Simulation summary

[r²SCAN+D3(BJ)-ATM] Al2GeSiO7 (Cm), (010) surface, 3.9 Å film (remark: doubtful: the cell's symmetry or starting geometry may have kept it from a lower structure): electron affinity = 4.1 eV
[MACE-MPA-0+D3(BJ) (machine-learned potential)] ZnSe (zinc(II) selenide), (110) face, 10.1 Å thick layer: surface energy = 0.6 J/m²; vs measured: surface energy = 0.6 J/m² ((110) face, fracture energy, fracture experiments)